Computed values

* Cr3Ir (Pm-3n), at 10 GPa: MS2 DOS near EF (about ±0.2 eV) 1.307 states/eV per atom
* Hf2Pt3Si4 (P-3m1): DFT-PBEsol DOS near EF (about ±0.2 eV) 0.366 states/eV per atom
* CO2-III (Cmce), at 6 GPa: HSE06+D3 computed VBM–CBM gap 8.40 eV
* orthorhombic Ba2IrCuAl4 (Amm2), -2.4% biaxial strain in the (100) plane: DFT-r2SCAN longest Ir bond length in the first coordination shell 2.565 Å, ε⊥ (normal to the (100) plane) 1.611 %
* tetragonal TeOCl4 (I4/m): vdW-DF3-opt1 computed VBM–CBM gap 0.62 eV
* B20 CrGe, at 9 GPa: DFT-PBEsol DOS near EF (about ±0.2 eV) 1.001 states/eV per atom, spin polarization ratio near the Fermi energy 18.05 %, largest local spin magnetic moment μ_spin 0.546 μ_B
* Fe6CdSi (R-3m): DFT-r2SCAN computed VBM–CBM gap 0.00 eV
* Li2PdSe2 (Cmc21): PBEsol+DMFT largest lasting magnetic moment of any d shell in the paramagnetic regime 0.000 μ_B, max. d-shell μ_inst 0.773 μ_B
* half-Heusler NdNiBi: LDA+U magnetic moment 1.13 Bohr magnetons per atom
* hexagonal UAs (P63/mmc): MACE-MPA-0 (machine-learned potential) G_VRH 11.93 GPa, VRH Young's modulus 33.82 GPa, relative energy E_rel (reference: Pm-3m structure) 297.9 meV per atom, isotropic Poisson ratio (VRH) 0.417
* TaSSe, isolated sheet, +1% uniaxial strain along a shortest lattice vector: DFT-r2SCAN average nearest-neighbor distance 2.511 Å, thickness between the outermost atoms 3.196 Å, minimum distance from Se to its nearest neighbors 2.599 Å, longest Se bond length in the first coordination shell 2.610 Å, lateral strain ε_lat (in-plane) -0.343 %
* monoclinic Ru7Ga3 (C2/m): MACE-MPA-0 (machine-learned potential) min. optical phonon freq. at Γ (imag. as negative) -83.33 cm^-1
* triclinic Cu2HgSiS2TeSe (P1): optPBE-vdW (remark: doubtful: it includes the strain energy of another functional's geometry) E_form -0.29 eV per atom
* tetragonal Ta4Os2NiPdSn4 (I-4), +3% biaxial strain in the (001) plane, other dimensions held: DFT-PBEsol average electron effective mass 0.74 m₀
* trigonal AgGaP2Se6 (P-31c), +1% biaxial strain in the (0001) plane, other dimensions held: HSE06+D3 computed minimum direct band gap 1.528 eV; vs lab value: unstrained AgGaP2Se6 (α, orthorhombic, Pbca): band gap = 2.6 eV
* tetragonal Mn4NiIn5 (P4/mmm): DFT-PBEsol DOS near EF (about ±0.2 eV) 0.672 states/eV per atom, spin polarization ratio near the Fermi energy -9.08 %, largest local spin magnetic moment μ_spin 2.935 μ_B